First-principles data

crystal & system & method & remark & result \\
\hline
an isolated pair of neutral Y and Sb atoms & lowest electronic state found, spin-unrestricted & scalar-relativistic r2SCAN & - & total spin squared ⟨S²⟩ at an interatomic distance of 2.2 Å 0.00; total spin squared ⟨S²⟩ at an interatomic distance of 2.4 Å 0.00 \\
bromine–cadmium neutral-atom pair in isolation & lowest electronic state found, unrestricted calculation & scalar-relativistic r2SCAN & - & total spin squared ⟨S²⟩ at an interatomic distance of 0.3 Å 0.75; total spin squared ⟨S²⟩ at an interatomic distance of 0.35 Å 0.75; total spin squared ⟨S²⟩ at an interatomic distance of 0.4 Å 1.22; total spin squared ⟨S²⟩ at an interatomic distance of 0.45 Å 1.36; total spin squared ⟨S²⟩ at an interatomic distance of 0.5 Å 1.37; total spin squared ⟨S²⟩ at an interatomic distance of 0.6 Å 0.76 \\
an isolated pair of neutral Kr and Ru atoms & lowest electronic state found, spin-unrestricted & scalar-relativistic r2SCAN & the basis may hold a barely bound electron too tightly & total spin squared ⟨S²⟩ at an interatomic distance of 0.35 Å 1.00 \\
an isolated pair of neutral Mg and In atoms & lowest electronic state found, spin-unrestricted & scalar-relativistic r2SCAN & - & total spin squared ⟨S²⟩ at an interatomic distance of 0.2 Å 0.75; total spin squared ⟨S²⟩ at an interatomic distance of 0.25 Å 0.75; total spin squared ⟨S²⟩ at an interatomic distance of 0.3 Å 0.75; total spin squared ⟨S²⟩ at an interatomic distance of 0.35 Å 0.75; total spin squared ⟨S²⟩ at an interatomic distance of 0.4 Å 0.76; total spin squared ⟨S²⟩ at an interatomic distance of 0.45 Å 0.76 \\
vanadium–iridium neutral-atom pair in isolation & lowest electronic state found, unrestricted calculation & scalar-relativistic r2SCAN & - & total spin squared ⟨S²⟩ at an interatomic distance of 1.3 Å 2.00; total spin squared ⟨S²⟩ at an interatomic distance of 1.4 Å 2.01; total spin squared ⟨S²⟩ at an interatomic distance of 1.5 Å 2.01; total spin squared ⟨S²⟩ at an interatomic distance of 1.6 Å 2.02; total spin squared ⟨S²⟩ at an interatomic distance of 1.8 Å 2.07 \\
helium–iridium neutral-atom pair in isolation & lowest electronic state found, unrestricted calculation & scalar-relativistic r2SCAN & - & total spin squared ⟨S²⟩ at an interatomic distance of 1.4 Å 0.78; total spin squared ⟨S²⟩ at an interatomic distance of 1.5 Å 0.84; total spin squared ⟨S²⟩ at an interatomic distance of 1.6 Å 1.02; total spin squared ⟨S²⟩ at an interatomic distance of 1.8 Å 3.76; total spin squared ⟨S²⟩ at an interatomic distance of 2 Å 3.75; total spin squared ⟨S²⟩ at an interatomic distance of 2.2 Å 3.75 \\
rubidium–antimony neutral-atom pair in isolation & lowest electronic state found, unrestricted calculation & scalar-relativistic r2SCAN & - & total spin squared ⟨S²⟩ at an interatomic distance of 2.2 Å 0.00; total spin squared ⟨S²⟩ at an interatomic distance of 2.4 Å 2.01; total spin squared ⟨S²⟩ at an interatomic distance of 2.6 Å 2.01; total spin squared ⟨S²⟩ at an interatomic distance of 2.8 Å 2.01; total spin squared ⟨S²⟩ at an interatomic distance of 3 Å 2.01 \\
indium–tungsten neutral-atom pair in isolation & lowest electronic state found, unrestricted calculation & scalar-relativistic r2SCAN & - & total spin squared ⟨S²⟩ at an interatomic distance of 1.5 Å 3.87; total spin squared ⟨S²⟩ at an interatomic distance of 1.6 Å 3.85; total spin squared ⟨S²⟩ at an interatomic distance of 1.8 Å 3.87; total spin squared ⟨S²⟩ at an interatomic distance of 2 Å 8.89; total spin squared ⟨S²⟩ at an interatomic distance of 2.2 Å 8.99; total spin squared ⟨S²⟩ at an interatomic distance of 2.4 Å 8.78 \\